SnCdO2 (P21/m, #11), pressure: 9 GPa | PBE+D3(BJ) | longest Cd–neighbour distance in the first coordination sphere: 2.320 Å | (V − V_0)/V_0: -11.62 %
GaN, sheet | r²SCAN (remark: doubtful) | lowest zone-center optical phonon frequency (negative if imaginary): 288.2 cm^-1
Ge2SSe, two-dimensional crystal, biaxially strained in plane by -1% | WC | calculated E_g (direct): 0.984 eV
Co4Nb2TaTi (Amm2, #38), in the unit cell of TiTaNb2Ru4 | r²SCAN | magnetic moment: 0.74 μB per atom
dicesium carbonate (P63/mcm, #193), in the unit cell of Tl2CO3 | PBE | hole effective mass (harmonic mean over directions): 1.305 mₑ
hcp Ir (P63/mmc), at 20 GPa | PBEsol (remark: without LO-TO splitting) | highest phonon wavenumber at q = 0 (without LO–TO splitting): 238 cm^-1
Cu2CdSnO4 (P4mm) | MACE-MPA-0 (machine-learned potential) | formation enthalpy: -0.79 eV per atom
Co3MnLi4O8 (R-3m, #166), (0001) in-plane biaxial strain of -3%, no out-of-plane cell relaxation | PBE | maximum atom-resolved spin moment: 1.902 Bohr magnetons | energy difference ΔE with respect to the unstrained lattice: 20.87 meV/atom | ⟨σ_∥⟩ (tension positive): -14.17 GPa
AlScN2 (R-3m, #166) | LDA | formation enthalpy: -1.96 eV per atom
SnSi11 (Cm) | PET-MAD-S 1.6 (machine-learned potential) | formation enthalpy: 0.05 eV per atom
B2 YRh (Pm-3m) | PBE | shear modulus (VRH average): 34.06 GPa | modulus of elasticity (Hill average): 92.45 GPa | C11: 149.2 GPa | C12: 87.11 GPa | C44: 36.24 GPa | Poisson's ratio from the Hill-averaged bulk and shear moduli: 0.357
Ga2AlBAs4 (Pm), +1.5% uniaxial strain along [100], other dimensions held | PBE | hole effective mass (harmonic mean over directions): 0.109 mₑ | energy difference ΔE with respect to the unstrained lattice: 1.807 meV/atom | σ_uniaxial (tensile > 0): 1.901 GPa
AlSc2YN4 (R3m, #160) | r²SCAN | formation enthalpy: -1.82 eV per atom
InGaAl2O6 (Cm), +0.5% biaxial strain in the (001) plane | PET-MAD-S 1.6 (machine-learned potential) | atomic volume: 10.4 Å³/atom
RuNiGe2 (Pmn21), at 10 GPa | r²SCAN | atomic volume: 13.4 Å³/atom
SnSi3O8 (Fmm2, #42), in the unit cell of GeSi3O8 | HSE06@PBE | calculated bandgap: 5.36 eV